First-principles data

r2SCAN predicts that the (0001) surface plane of trigonal Ta2N (P-3m1) has a work function φ of 4.92 eV.
r2SCAN+U with independent particles and r2SCAN+U's gap predicts that MgFeCr4O8 (F-43m) has a polarization-dependent absorption edge shift of 1.09 eV, an ion-clamped dielectric constant within the independent-particle approximation (IPA) of 4.78, an α at λ = 589 nm of 0.53 per μm and a theoretical maximum solar cell efficiency for a film 50 nm thick of 4.5 %.
r2SCAN+rVV10 predicts that tetragonal ordered BeTe0.75Se0.25 (I-42m) (temperature: 300) has a largest principal value of the r2SCAN BTE lattice thermal conductivity tensor at 300 K of 42.25 W/(m K), a r2SCAN-BTE orientationally averaged lattice thermal conductivity at 300 K in the isotopically pure limit of 62.29 W/(m K), a four-phonon scattering fraction for heat-carrying modes at 300 K from the Boltzmann transport equation with r2SCAN of 6.5 %, a κ-weighted median phonon MFP (r2SCAN, BTE, 300 K) of 152.0 nm, a r2SCAN-BTE κ_l ∥ a at 300 K of 42.25 W/(m K) and a κ_ph(300 K) parallel to b from the Peierls–Boltzmann equation at the r²SCAN level of 42.25 W/(m K).
r2SCAN+DMFT at 600 K with a fixed double counting predicts that tetragonal Co2FeMn (P4/mmm) has a sensitivity of the electrical resistivity to a factor-of-ten decrease in the assumed scattering rate of 7 %, a DMFT power factor in the paramagnetic state at 600 K of 1.1 μW/(cm K²) and a paramagnetic DMFT electronic thermal conductivity at 600 K of 15.4 W/(m K).
r2SCAN+rVV10 predicts that the (10-12) surface plane of trigonal Al2TbSi2 (P-3m1) has a work function φ of 4.34 eV.
r2SCAN, for the best-conducting or the mean polarisation gives tetragonal PtScSr (P4/nmm) (remark: above a zero of ε1 at 1.16 eV that is too damped to count) a lowest plasmon energy (best-conducting or mean polarization) of 10.20 eV.
r2SCAN predicts that rhombohedral Tm4BS3 (R-3m) (remark: 4f moments left out; the magnetic order is undecided) has a net magnetization of 0.00 μB per atom.
HSE06 gives orthorhombic Nb2HgO6 (Pbcn) a formation energy of -2.15 eV atom⁻¹.